DFT results

compound & case & functional & remark & reverse activation energy from the adsorbed products [eV] \\
\hline
β-Si$_3$N$_4$(0001) with 6.0 surface NH$_2$ and 6.0 surface NH species per square nanometre & reaction N-MoF5* + N2H4 → N-MoF4(NHNH2)* + HF (co-reactant's ligand exchange; following N-H* + MoF6 → N-MoF5* + HF; the grafted Mo is bonded to one N of the surface; one surface proton has also moved), 1.50 nm² supercell & RPBE//r2SCAN+rVV10 & r2SCAN+rVV10 missed its lab check on barriers; a higher saddle may lie on the way; the saddle covers only a later part of the step; the saddle covers only part of the step & 0.52 \\